We ran DFT (PBE) on Pt2GeSi (Pmm2) and found that its density of states within about 0.2 eV of the Fermi energy is 0.541 states/eV per atom and its ⟨vF⟩ is 5.579 10⁵ m/s. When Ge2Sb2Se2Te3 (Cm) is calculated with DFT (r2SCAN) (remark: doubtful: it includes the strain energy of another functional's geometry), the formation energy is -0.08 eV per atom. We ran r2SCAN+D3(BJ) on ZrPtS4 (zirconium platinum sulfide) (P2/m) and found that its calculated direct band gap is 1.132 eV. We ran DFT (PBEsol) on InGaBi2 intermetallic (P3m1) (remark: without LO-TO splitting) and found that its ω_max(Γ) is 174 cm^-1. When In3GaAl2P6 (indium gallium aluminum phosphide) (P3m1) is calculated with DFT (PBEsol), the me* is 0.13 mₑ. When Ge2STe (Cm) is calculated with DFT (PBE) (remark: doubtful: the result may have an error that comes from the set-up or the analysis), the distance from germanium to the furthest atom in its first coordination sphere is 3.208 Å. We ran DFT-LDA on MnGe (P213) and found that its magnetization M is 0.99 μ_B/atom. Experimentally, MnGe (P213) has a saturation moment per atom of 0.95 μB (B20, in a saturating field, 5 K, approximate; field-induced technical saturation above about 13 T, helimagnet, magnetization curves). When Sn2GeSi3N8 (C2) (+1.6% biaxial strain in the (001) plane) is calculated with DFT (PBE), the total energy per atom referenced to zero strain is 7.015 meV/atom and the ⟨σ∥⟩ (tension positive) is 6.010 GPa. We ran DFT (r2SCAN) on La2Ag2Si3O10 (I4/mmm) and found that its formation energy is -2.59 eV per atom. When cubic lutetium oxide is calculated with PET-MAD-S 1.6 (machine-learned potential), the wavenumber of the lowest-lying optical phonon at the Brillouin zone centre (negative if imaginary) is 76.58 cm^-1. When AlBP2 (P-6m2) is calculated with DFT-LDA (remark: doubtful: the cell's symmetry or starting geometry may have kept it from a lower structure), the density of states within about 0.4 eV of the Fermi energy is 0.313 states/eV per atom. We ran HSEsol on cesium copper trichloride (CsCuCl3) (P6_3/mmc) and found that its largest on-site spin moment is 0.536 Bohr magnetons. When CsCuCl3 (phase not stated) is measured, the ordered moment is 0.58 μB (for Cu, 4.2 K, neutron diffraction). When CuCoMnF6 (copper cobalt manganese fluoride) (P-31c) is calculated with PBE+U, the cell length a is 5.251 Å and the lattice constant c is 9.291 Å. When VNbO4 (vanadium niobium oxide) (Pc) is calculated with CHGNet 0.3.0 (machine-learned potential), the average volume per atom is 11.7 Å³ per atom. We ran DFT (r2SCAN) on CsCl-type RhTi and found that its density is 8.481 g/cc, its average nearest-neighbor distance is 2.676 Å, its cell length a is 3.091 Å and its mean distance d_avg of the 8 nearest atoms from the Ti site is 2.676 Å. Experimentally, RhTi (Pm-3m) has a = 3.126 Å (CsCl type, 1273 K, X-ray diffraction). Experimentally, RhTi (phase not stated) has a density of 8.31 g/cm³. When Ca2SnSb (calcium tin antimonide) (Amm2) (+2.4% biaxial strain in the (010) plane, other dimensions held) is calculated with DFT-LDA, the density of states within about 0.2 eV of the Fermi energy is 0.595 states/eV per atom, the ⟨vF⟩ is 4.823 10⁵ m/s and the ⟨σ∥⟩ (tension positive) is 2.195 GPa.